Simulation summary

LAK on r2SCAN geometries gives an In atom (bonded to 6 O; 2.92 Å from the defect) at interstitial H (charge +1; as a hydroxyl; nearest metals In at 2.7 Å, In at 2.7 Å, In at 2.8 Å, In at 2.9 Å and In at 3.0 Å) in amorphous indium-gallium oxide (3:1 In:Ga) (remark: such values missed their lab check, which had only other elements; a learned potential made the glass; includes a lasting rearrangement of the glass) a quadrupole coupling constant C_Q of ¹¹⁵In of 243 MHz.
DFT (PBEsol) gives layered hexagonal GaN alloyed with Zn and Hf (8.33% and 8.33% of the cation sublattice, respectively), flat layers imposed (in-plane cell vectors of the wurtzite phase's (0001) plane scaled by 0% biaxial strain, one special quasi-random Ga40Zn4Hf4N48 cell) (remark: not checked against measurements) an energy referenced to the wurtzite film of 428.3 meV per formula unit.
r2SCAN meta-GGA gives a Ga atom (bonded to 5 O; to 4 O without the defect; 2.31 Å from the defect) at interstitial H (charge +1; as a hydroxyl; nearest metals Ga at 2.3 Å, Ga at 2.6 Å, Ga at 2.7 Å, Ga at 2.7 Å and Ga at 2.9 Å) in Ga2O3 with an amorphous structure (remark: not checked against measurements; a learned potential made the glass; without the cell's charged background, about 0.2 eV higher per unit of positive charge; with the core hole its sign may differ) an initial-state Ga 1s binding energy relative to the average for gallium in the defect-free film of 0.17 eV and a ΔEB(Ga 1s, initial state) with respect to the same site in the defect-free cell of 0.32 eV.
r2SCAN ΔSCF on r2SCAN+rVV10 geometries predicts that a surface Hf atom (bonded to 6 O, and to N of the adsorbate; 1.8 Å below the adsorbate-free surface's top heavy atom) beside the adsorbed product of the step O-Zr(C5H5)(NMe2)2* + H2O → O-Zr(C5H5)(NMe2)(OH)* + HNMe2 (earlier: ZrCp(NMe2)3 binds at O-H and loses NMe2 as HNMe2) on hydroxylated monoclinic HfO2(-111) surface (2.3 terminal OH/nm², 2.3 bridging OH/nm²) (surface coverage 0.76 nm⁻²) (remark: its lab check passed, but had no case like this; its calibration, in a metal, may not carry over; the product may have lower forms; less sure for a transition metal in a compound) has a Hf 4f7/2 core ionization energy (relative to the vacuum level of the surface with no adsorbate, calibrated using one experimental peak) of 21.35 eV.
HSE06 on r2SCAN geometries predicts that an O atom (bonded to 2 In and 2 Ga; 2.76 Å from the defect) at an O vacancy with one H 2.8 Å away (charge -1; as H on metal; the missing O was bonded to 3 In; the metals nearest to the vacant site are In at 1.9 Å, In at 2.0 Å, In at 2.5 Å, In at 3.1 Å and In at 3.2 Å) in amorphous oxide with a metal composition of In:Ga:Zn = 4:2:3 (remark: such values missed their lab check; a learned potential made the glass; metals trap two of the electrons, and in HSE06 such forms are almost never as stable as charge +1) has a ¹⁷O C_Q of -2.46 MHz.
LAK on r2SCAN geometries predicts that an O atom (bonded to 1 In and 2 Zn; 3.41 Å from the defect) at interstitial H (charge -1; as a hydroxyl; nearest metals Zn at 2.6 Å, Zn at 2.6 Å, Zn at 2.6 Å, Ga at 2.7 Å and Zn at 2.7 Å) in amorphous oxide with a metal composition of In:Ga:Zn = 1:3:6 (remark: such values missed their lab check; a learned potential made the glass; metals trap two of the electrons, and in HSE06 such forms are almost never as stable as charge +1; includes a lasting rearrangement of the glass) has a ¹⁷O C_Q of -1.67 MHz.
optB88-vdW//rev-vdW-DF2 gives the reaction Rh(acac)(CO)2* → Rh(CH3C(O)CHC(CH2)O)(CO)2* + H* on Rh(111) precovered with 11.4 Al per nm² (1.57 nm² cell, acac: acetylacetonate) (remark: the same calculation in rev-vdW-DF2 missed its lab check on clean surfaces' barriers; the surface itself rearranges; a bond is so stretched that an adsorbate may be little more than its pieces; it may split as it lands; the layer has a lower arrangement that the search missed; the search may have missed a lower arrangement of the layer; further bonds break past the saddle) a barrier height from the adsorbed reactant to the transition state of 1.30 eV.
harmonic transition-state theory on rev-vdW-DF2 predicts that the reaction CoCl2* + Al* → AlCl* + CoCl* on Al/Co-terminated CoAl(110) precovered with 14.3 Al per nm² (surface cell area 0.91 nm²) (remark: this method missed its lab check on clean surfaces' barriers; an adsorbed state may be short-lived; it may split as it lands; the barrier may be too low, as DFT didn't follow the whole path; DFT didn't follow the whole path; may be too fast, as any rise to the separated fragments isn't counted) has a common logarithm of the rate constant of the forward reaction in s⁻¹ per site, at 200 °C and unit coverages of 12.2, a common logarithm of the rate constant of the forward reaction in s⁻¹ per site, at 300 °C and unit coverages of 12.4 and a common logarithm of the rate constant of the forward reaction in s⁻¹ per site, at 400 °C and unit coverages of 12.4.